Computed values

GaAlAg2Te4 (space group Pc) / GAM / theoretical minimum direct band gap 0.569 eV
calcium nitride (space group P6_3/mmc) / GW (G0W0@r2SCAN) / theoretical minimum direct band gap 2.217 eV / median optical transition energy 5.265 eV; vs experiment: Ca3N2 (α, anti-bixbyite, Ia-3): band gap 1.55 eV
Ge2Sb2Se5 (space group Cm) / HSEsol / theoretical minimum direct band gap 0.383 eV
Sc2C3N6 (space group R-3c), at 5 GPa / M06-HF / theoretical minimum direct band gap 10.71 eV